Simulation summary

amorphous SiO₂ surface with 4.1 OH groups per nm², band of the Si-O stretch of OH bonded to Si (mixed with the Si-O stretch of O bonded to Hf and Si; the higher in wavenumber of 2 such; one mode per cell) at the reacting site after the step O-H* + O-HfI3* → (O)2HfI2* + HI (earlier: HfI4 binds at O-H and loses I as HI), 1.5 nm² cell; r²SCAN+rVV10 (remark: one small patch, and a learned potential made the glass; the product may have lower forms); average length of the stretching bonds 1.605 Å; bond-parallel Cartesian force constant k∥ between the two bonded atoms 29.7 eV/Å²; relative contribution of the named vibration to the band 45 %
hydroxylated alpha-Al₂O₃ (0001) carrying 15.3 × 10¹⁴ bridging OH/cm², band of the Hf-O stretch of O bonded to C and Hf (mixed with the motion of the slab's own bonds; skeletal bend at Al bonded to six O; 2 modes per cell) at the reacting site after the step O-H* + Hf(OMe)4 → O-Hf(OMe)3* + MeOH, 1.4 nm² cell; r²SCAN+rVV10 (remark: the product may have lower forms); average length of the stretching bonds 1.999 Å; bond-parallel Cartesian force constant k∥ between the two bonded atoms 13.6 eV/Å²
amorphous HfO₂ surface with 6.7 OH groups per nm², band of the O-H stretch of hydrogen-bonded OH bonded to Hf (one mode per cell) at the reacting site before the step O-H* + MoO2Cl2 → O-MoO2Cl* + HCl, 1.2 nm² cell; rev-vdW-DF2 (remark: one small patch, and a learned potential made the glass); average length of the stretching bonds 0.981 Å
NH₂/NH-terminated β-Si₃N₄(0001) (6.0 NH₂ nm⁻², 6.0 NH nm⁻²), band of the antisymmetric N-H stretch of weakly hydrogen-bonded NH2 bonded to Hf and Si (one mode per cell) at the reacting site before the step N-H* + N-HfCl3* → (N)2HfCl2* + HCl (earlier: HfCl4 binds at N-H and loses Cl as HCl), 1.5 nm² cell; GGA-PBEsol; average length of the stretching bonds 1.025 Å